Calculated properties

hexagonal BN(0001)/hexagonal Si3N4(0001), fit 2 by r2SCAN+rVV10 with HSE06 band edges => VBM of BN relative to Si3N4 0.189 eV, CBM of BN relative to Si3N4 -0.0847 eV
R-3m RbSmO2(10-14) on P-4m2 Ga2AsP(112) [zincblende (110)] by r2SCAN+rVV10 with HSE06 band edges (remark: 4f levels left out) => VBM of RbSmO2 relative to Ga2AsP -2.49 eV, CBM of RbSmO2 relative to Ga2AsP 0.639 eV
NaF(100)/tetragonal HfO2(001) by r2SCAN+rVV10 with HSE06 band edges => VBM of NaF relative to HfO2 -1.48 eV, CBM of NaF relative to HfO2 1.05 eV
Mg2Si(110)/InSb(110) by r2SCAN+rVV10 with HSE06 band edges => VBM of Mg2Si relative to InSb -0.227 eV
hexagonal CdSe(11-20)/ZnP2(001) by r2SCAN+rVV10 with HSE06 band edges => VBM of CdSe relative to ZnP2 -0.322 eV, CBM of CdSe relative to ZnP2 -0.990 eV
LiOH(001)/BeS(100) by r2SCAN+rVV10 with HSE06 band edges => VBM of LiOH relative to BeS -3.95 eV, CBM of LiOH relative to BeS -1.84 eV
MgAl2O4(111)/Li2O(111) by r2SCAN+rVV10 with HSE06 band edges => VBM of MgAl2O4 relative to Li2O -0.639 eV, CBM of MgAl2O4 relative to Li2O -0.0356 eV
YN(100)/ferroelectric orthorhombic ZrO2(100) by r2SCAN+rVV10 with HSE06 band edges => VBM of YN relative to ZrO2 2.22 eV, CBM of YN relative to ZrO2 -2.22 eV
ScN(100)/LaP(100) by r2SCAN+rVV10 with HSE06 band edges => VBM of ScN relative to LaP -0.487 eV, CBM of ScN relative to LaP 0.362 eV
Bi2SiO5(110)/Bi2GeO5(110) by r2SCAN+rVV10 with HSE06 band edges => VBM of Bi2SiO5 relative to Bi2GeO5 -0.0725 eV, CBM of Bi2SiO5 relative to Bi2GeO5 0.133 eV
monoclinic HfO2(111)/Ag2ZnSnS4(110) by r2SCAN+rVV10 with HSE06 band edges => VBM of HfO2 relative to Ag2ZnSnS4 -2.06 eV, CBM of HfO2 relative to Ag2ZnSnS4 2.28 eV
BaO(100)/CaF2(110), fit 2 by r2SCAN+rVV10 with HSE06 band edges => VBM of BaO relative to CaF2 4.28 eV, CBM of BaO relative to CaF2 -1.99 eV
RbCl(100)/TlSbTe2(10-14) by r2SCAN+rVV10 with HSE06 band edges => VBM of RbCl relative to TlSbTe2 -3.48 eV, CBM of RbCl relative to TlSbTe2 2.70 eV
P-3m1 La2O3(0001) on I4/mmm Th2N2Te(101), fit 2 by r2SCAN+rVV10 with HSE06 band edges => VBM of La2O3 relative to Th2N2Te -2.32 eV, CBM of La2O3 relative to Th2N2Te 0.907 eV
BaTe(100)/ferroelectric orthorhombic ZrO2(100) by r2SCAN+rVV10 with HSE06 band edges => VBM of BaTe relative to ZrO2 3.11 eV, CBM of BaTe relative to ZrO2 -0.348 eV
rhombohedral Ga2O3(01-12)/MgTiO3(01-12), fit 2 by r2SCAN+rVV10 with HSE06 band edges => VBM of Ga2O3 relative to MgTiO3 0.210 eV, CBM of Ga2O3 relative to MgTiO3 -0.422 eV